Computed values

Formula  Symmetry  System  Functional  Remark  Result
Zr2Cu2Si2AsP  P4mm  -  r²SCAN  -  E_f -0.74 eV per atom
tetragonal AlBN₂  P4̄m2, No. 115  +1.5% (110) biaxial strain, out-of-plane dimension fixed  HSE06  -  theoretical smallest direct gap 4.430 eV
monoclinic HfCaGeO₅  C2/c, No. 15  +2% equibiaxial strain in (001)  PBEsol  -  energy difference ΔE with respect to the unstrained lattice 6.489 meV atom⁻¹; mean in-plane stress (negative in compression) 3.842 GPa
In8NP7  P-4m2  -  optB88-vdW  doubtful: it includes the strain energy of another functional's geometry  E_f -0.16 eV per atom
tetragonal AuRb₂H₅  I4mm, No. 107  at the lattice parameters of Cs₂AuH₅  HSE06  -  theoretical energy band gap 2.64 eV
orthorhombic Li₄RbCsAsP  Pmm2, No. 25  -  HSE06  -  theoretical energy band gap 1.34 eV
monoclinic Zn₃Mg₃GeO₈  C2/m, No. 12  -  SevenNet-0 (machine-learned potential)  -  V/N 10.5 Å³ per atom
hexagonal InNi₂Zr  P6₃/mmc, No. 194  -  MACE-MPA-0 (machine-learned potential)  -  V/N 16.3 Å³ per atom